Simulation summary

trigonal GaYN<sub>2</sub> [P-3m1] was studied in DFT-LDA (remark: doubtful: it includes the strain energy of another functional's geometry), where its ΔH<sub>f</sub> equals -1.29 eV atom⁻¹.
Within LAK, rhombohedral NaRuO<sub>3</sub> [R-3m] (remark: doubtful: it includes the strain energy of another functional's geometry) is found to have a ΔH<sub>f</sub> of -1.35 eV atom⁻¹.
LaPtGa2 [Cmcm] was studied in PET-MAD-S 1.6 (machine-learned potential), where its ΔH<sub>f</sub> equals -1.00 eV atom⁻¹.
trigonal Hf<sub>3</sub>Zr<sub>2</sub>NbN<sub>6</sub> [P3m1] was studied in HSE06 hybrid DFT, where its ΔH<sub>f</sub> equals -1.66 eV atom⁻¹.
tetragonal Sc<sub>2</sub>CrCo<sub>9</sub> [P4/mmm] was studied in PET-OMat-S (machine-learned potential), where its ΔH<sub>f</sub> equals -0.04 eV atom⁻¹.
Within N12, tetragonal V<sub>4</sub>ZrC<sub>4</sub> [I4/m] is found to have a ΔH<sub>f</sub> of -0.58 eV atom⁻¹.
Within HSE06 hybrid DFT, ScSi2 [I41/amd] (remark: doubtful: it includes the strain energy of another functional's geometry) is found to have a ΔH<sub>f</sub> of -0.38 eV atom⁻¹.
Within r2SCAN meta-GGA, tetragonal MgSc<sub>2</sub>ZrO [P4/mmm] is found to have a ΔH<sub>f</sub> of -1.28 eV atom⁻¹.
Within MS-PBEl, cubic Ni<sub>3</sub>Sb [Pm-3m] is found to have a ΔH<sub>f</sub> of -0.16 eV atom⁻¹. Experiment gives Ni3Sb (δ, Pmmn) a formation enthalpy of -75.3 kJ/mol.
monoclinic La<sub>6</sub>SbBi<sub>5</sub> [C2/m] was studied in mBEEF (remark: doubtful: it includes the strain energy of another functional's geometry), where its ΔH<sub>f</sub> equals -1.23 eV atom⁻¹.
monoclinic NbMo<sub>3</sub>SSe<sub>7</sub> [Pm] was studied in rev-vdW-DF2, where its ΔH<sub>f</sub> equals -0.76 eV atom⁻¹.
Within DFT (PBEsol), Hf4Co3Au [Pm] is found to have a ΔH<sub>f</sub> of -0.41 eV atom⁻¹.
Within MACE-MPA-0 (machine-learned potential), trigonal BaCuSeO<sub>6</sub> [P312] is found to have a ΔH<sub>f</sub> of -1.22 eV atom⁻¹.
Within r2SCAN meta-GGA, triclinic NaInBi [P1] is found to have a ΔH<sub>f</sub> of -0.31 eV atom⁻¹.
trigonal GaPbIO<sub>6</sub> [P312] was studied in DFT-LDA, where its ΔH<sub>f</sub> equals -1.21 eV atom⁻¹.
Within vdW-DF2, monoclinic SrCuMnGe<sub>2</sub> [C2] (remark: not the ground state; doubtful: it includes the strain energy of another functional's geometry) is found to have a ΔH<sub>f</sub> of -0.19 eV atom⁻¹.
cubic NaLuCo<sub>4</sub>O<sub>8</sub> [F-43m] was studied in rSCAN (remark: doubtful: it includes the strain energy of another functional's geometry), where its ΔH<sub>f</sub> equals -1.77 eV atom⁻¹.
Within r2SCAN meta-GGA, TaMn4Al3 [P4/mmm] (remark: doubtful: the run may have ended in a false, metastable or unconverged electronic or spin state) is found to have a ΔH<sub>f</sub> of -0.21 eV atom⁻¹.
BaAuSeF [P4/nmm] was studied in vdW-DF3-opt1, where its ΔH<sub>f</sub> equals -2.02 eV atom⁻¹.
tetragonal Mn<sub>2</sub>GeIn [P4/mmm] was studied in HSE06 hybrid DFT (remark: doubtful: it includes the strain energy of another functional's geometry), where its ΔH<sub>f</sub> equals 0.42 eV atom⁻¹.
Within DFT-LDA, PtAgCu6 [P4/mmm] (remark: doubtful: it includes the strain energy of another functional's geometry) is found to have a ΔH<sub>f</sub> of -0.02 eV atom⁻¹.
Within WC, trigonal Zr<sub>3</sub>NbAl<sub>2</sub>C<sub>2</sub> [P3m1] (remark: doubtful: it includes the strain energy of another functional's geometry) is found to have a ΔH<sub>f</sub> of -0.68 eV atom⁻¹.
Within DFT-LDA, Au2I4BrCl [Pm] (remark: doubtful: it includes the strain energy of another functional's geometry) is found to have a ΔH<sub>f</sub> of -0.30 eV atom⁻¹.
orthorhombic Sc<sub>8</sub>SnPb<sub>3</sub>N<sub>2</sub> [Amm2] was studied in r2SCAN+SOC (remark: doubtful: it includes the strain energy of another functional's geometry), where its ΔH<sub>f</sub> equals -1.11 eV atom⁻¹.
Within MS2, trigonal TaW<sub>2</sub>CN<sub>2</sub> [P3m1] (remark: doubtful: it includes the strain energy of another functional's geometry) is found to have a ΔH<sub>f</sub> of -0.40 eV atom⁻¹.
ZrSiC2 [P-4m2] was studied in PET-MAD-S 1.6 (machine-learned potential), where its ΔH<sub>f</sub> equals -0.05 eV atom⁻¹.
Ga4Al4Se7S [P3m1] was studied in mBEEF (remark: doubtful: it includes the strain energy of another functional's geometry), where its ΔH<sub>f</sub> equals -0.73 eV atom⁻¹.
Within vdW-DF-cx, Ba2Au3Al4As [P-4m2] is found to have a ΔH<sub>f</sub> of -0.63 eV atom⁻¹.
cubic AgHgF<sub>3</sub> [Pm-3m] was studied in r2SCAN meta-GGA, where its ΔH<sub>f</sub> equals -1.17 eV atom⁻¹.
Within TM, LaIr2In9 [P6/mmm] (remark: doubtful: it includes the strain energy of another functional's geometry) is found to have a ΔH<sub>f</sub> of -0.23 eV atom⁻¹.
Within DFT (PBEsol), tetragonal Mg<sub>4</sub>Ni<sub>3</sub>In [P4/mmm] is found to have a ΔH<sub>f</sub> of -0.08 eV atom⁻¹.
Within rev-vdW-DF2, Zn2CrSe4 [P-42m] is found to have a ΔH<sub>f</sub> of -0.36 eV atom⁻¹.